## KSb2 [Fd-3m]
PET-OMAD-S (machine-learned potential) results
compression modulus: 36 GPa

## Y2PbTiO6 [R32], on the lattice of Y2PbZrO6
r2SCAN meta-GGA results
computed band gap: 1.51 eV

## Ba₄Sb₃ [No. 220], using the Ba₄Bi₃ cell parameters
GGA-PBEsol results
average nearest-neighbor distance ⟨dNN⟩: 3.515 angstrom
average distance from the Sb site to its 8 nearest neighbors: 3.648 angstrom

## ZrMo₃Fe₃Si₆ [No. 35], at 20 GPa
GGA-PBE results
remark: not the ground state
largest Fe–ligand distance in the first coordination shell: 2.621 angstrom
relative volume variation: -8.947 %

## CoBr2 [P-3m1], no spin
LDA+U results
remark: doubtful: the run may have ended in a false, metastable or unconverged electronic or spin state
relative energy (reference: run with ferromagnetic initial moments): 289.9 meV per Co atom

## Li6Hf2O7 [C2/c], +2.4% uniaxial strain along [100], other dimensions held
GGA-PBE results
average nearest-neighbor distance ⟨dNN⟩: 2.017 angstrom
smallest first-neighbour distance of hafnium: 2.037 angstrom
largest Hf–ligand distance in the first coordination shell: 2.154 angstrom

## AuPb₂Sn₂ [No. 37], biaxially strained by +2% in the (001) plane
rev-vdW-DF2 results
volume per atom: 29.6 Å³/atom

## FeGa₂Se₄ [No. 121]
PET-OMat-S (machine-learned potential) results
θD from elastic constants: 232.8 K